Within transition-state theory on r2SCAN+rVV10, (cyclopentadienyl)tris(dimethylamido)hafnium adsorbed on a full inhibitor layer of 1-octanethiol (bound by OctSH + OH* → C8H17S* + H2O; 4.2 per nm²), less one molecule per cell, on amorphous HfO2 with 6.7 OH per nm² (1.19 nm² cell, gas at 10 Pa) (remark: not checked against measurements; one patch of a glass that a learned potential made; with estimated vibrations) is found to have a log10 of the equilibrium fractional coverage by the intact molecule, ignoring reactions (250 °C) of -7.4.
The reaction N-H* + HfCp(NMe2)3 → N-Hf(NMe2)3* + CpH (HfCp(NMe2)3 = (cyclopentadienyl)tris(dimethylamido)hafnium) on NH-functionalized TiN(111) with all sites of the next N plane taken by NH (surface cell area 0.93 nm²) was studied in r2SCAN+rVV10, where its length of the new Hf-N bond in the product equals 2.34 Å.
Within optB88-vdW//r2SCAN+rVV10, tricarbonyl(trimethylenemethane)ruthenium adsorbed on SiO2(101) (α-cristobalite, 4.9 single SiOH/nm²) (surface cell area 1.63 nm²) (remark: not checked against measurements) is found to have a molecular adsorption energy (negative if bound) of -0.70 eV.